r²SCAN + spin-orbit coupling predicts that trigonal NaRhSe2 (No. 164) has a r2SCAN gap with the coupling of 0.88 eV. r²SCAN shifted to the HSE06 gap gives triclinic NaNdP2S6 (No. 2) a refractive index at long wavelengths of 2.27, an electronic permittivity of 5.13, a refractive index at 589 nm of 2.37, a birefringence at long wavelengths of 0.189, a birefringence at 589 nm of 0.209 and a Abbe number of 17. r²SCAN gives monoclinic Au4Pd3Y2 (No. 12) a formation energy of -0.73 eV/atom. r²SCAN gives orthorhombic AlCuS4Ti (No. 74) an elastic constant (C11) of 168 GPa, an elastic constant (C12) of 51.4 GPa, an elastic constant (C13) of 70.1 GPa, an elastic constant (C22) of 167 GPa, an elastic constant (C23) of 82.1 GPa and an elastic constant (C33) of 135 GPa. r²SCAN+rVV10 gives rhombohedral PTeY2 (No. 166) (remark: metallic, and in good metals electrons carry most of the heat) an electronic thermal conductivity by Wiedemann Franz at 300 K (r2SCAN) of 29 W/(m K), a bulk over shear modulus of 1.53, a longitudinal sound speed of 5.21 km/s, a transverse sound speed of 3.08 km/s, a mean sound speed of 3.41 km/s, a Debye temperature of 344 K and a minimum lattice thermal conductivity of 0.73 W/(m K). r²SCAN gives Y3Rh9Ga3Si2 (P-62m) an electrons per atom (filled shells, Y 4d) of 2.0, a band centre from the Fermi level (filled shells, Y 4d) of -2.85 eV, an electrons per atom (filled shells, Rh 4d) of 8.4, a band centre from the Fermi level (filled shells, Rh 4d) of -2.65 eV, an electrons per atom (filled shells, Ga 4s) of 1.1 and a band centre from the Fermi level (filled shells, Ga 4s) of -7.17 eV. r²SCAN predicts that orthorhombic In11Sr3 (No. 71) has an interband ε2 (0.5 eV) of 96, an interband ε2 (0.75 eV) of 56, an interband ε2 (1 eV) of 39, an interband ε2 (1.25 eV) of 32, an interband ε2 (1.5 eV) of 30 and an interband ε2 (2 eV) of 27. r²SCAN+rVV10 gives triclinic C9H10N6O9Zn (No. 2) a mean Bader charge (Zn) of 1.39 e, a mean Bader charge (C) of 0.45 e, a mean Bader charge (O) of -0.79 e, a mean Bader charge (N) of -0.19 e and a mean Bader charge (H) of 0.29 e.